Simulation summary

Calculations on Y2RhPd (P4/mmm) with r2SCAN yield a bulk resistivity times mean free path along the axis where the product is largest of 14.6 ×10⁻¹⁶ Ω m². With r2SCAN, we obtain for TiNbSb (Pnma) a bulk resistivity times mean free path along the axis where the product is largest of 28.1 ×10⁻¹⁶ Ω m². Calculations on La3MgPd12 (P4/mmm) with r2SCAN yield a bulk resistivity times mean free path along the axis where the product is largest of 33.7 ×10⁻¹⁶ Ω m². Calculations on BaSrGe2 (Pmc21) with r2SCAN yield a bulk resistivity times mean free path along the axis where the product is largest of 100 ×10⁻¹⁶ Ω m². Calculations on MgIr3Al2 (P4/mmm) with r2SCAN yield a bulk resistivity times mean free path along the axis where the product is largest of 18.6 ×10⁻¹⁶ Ω m². Calculations on Sr2Ni3PdAs4 (P-4m2) with r2SCAN yield a bulk resistivity times mean free path along the axis where the product is largest of 29.0 ×10⁻¹⁶ Ω m². Calculations on Cu2RhSe4 (P2/m) with r2SCAN yield a bulk resistivity times mean free path along the axis where the product is largest of 30.0 ×10⁻¹⁶ Ω m². With r2SCAN, we obtain for BiRh2O5 (Pnma) a bulk resistivity times mean free path along the axis where the product is largest of 63.4 ×10⁻¹⁶ Ω m². With r2SCAN, we obtain for ZnAl14Si (Amm2) a bulk resistivity times mean free path along the axis where the product is largest of 7.97 ×10⁻¹⁶ Ω m². Calculations on Hf2TiTaN (P4/mmm) with r2SCAN yield a bulk resistivity times mean free path along the axis where the product is largest of 12.7 ×10⁻¹⁶ Ω m². With r2SCAN, we obtain for Sc8C3NS4 (R-3m) a bulk resistivity times mean free path along the axis where the product is largest of 35.1 ×10⁻¹⁶ Ω m². With r2SCAN, we obtain for NbV2Mo2 (R-3m) a bulk resistivity times mean free path along the axis where the product is largest of 9.13 ×10⁻¹⁶ Ω m².